Calculated properties

LDA on r²SCAN+rVV10 geometries predicts that a shorted capacitor of polar (Pca21) Hf0.5Zr0.5O2 (001) between W(110) electrodes (8 cation planes thick, ordered alloy, bcc W strained to fit the film, abrupt single-domain model, polarization counted from cubic fluorite, with Sr in place of all the outermost cations and 1 O removed for each outermost cation at its top interface, at the top electrode) (remark: the same calculation in r2SCAN+rVV10 missed its lab check; includes any change in the interface's bonding) has a ΔΦB for electrons (P away from electrode − P toward electrode) of -1.41 eV.